Simulation summary

PET-OMat-S (machine-learned potential) predicts that As<sub>P</sub> in TiNi<sub>4</sub>P<sub>2</sub> (space group P4<sub>2</sub>/mnm, no. 136) (1 in 8) has an energy of substitution of 1.1 eV. r2SCAN predicts that Zn substituting for Ge in Sr2Ir2GaGe (space group P4mm) (1 in 4) has a unit-cell parameter a of 4.328 Å, a c of 7.545 Å, a mean distance between the dopant and its 4 nearest neighbours of 2.563 Å and a ΔV<sub>atom</sub>/V<sub>atom</sub> of 0.985 %. SevenNet-0 (machine-learned potential) gives Ca<sub>5</sub>NbO<sub>6</sub> (space group C2/m, no. 12) a polycrystalline shear modulus in the Voigt-Reuss-Hill approximation of 56.80 GPa, a VRH Young's modulus of 145.7 GPa, a max. Γ phonon freq. (computed cell) of 397.9 cm⁻¹, a Poisson's ratio from the Hill-averaged bulk and shear moduli of 0.282, a longitudinal sound velocity v<sub>l</sub> (polycrystalline) of 6.832 km s⁻¹ and a polycrystalline transverse sound velocity of 3.763 km s⁻¹. r2SCAN gives neutral Te<sub>Y</sub> (next to 3 Se and 3 Te) in Y<sub>8</sub>ZnTe<sub>4</sub>Se<sub>3</sub> (space group R-3m, no. 166) (32-atom cell, from the pure elements) a formation energy of 2.2 eV.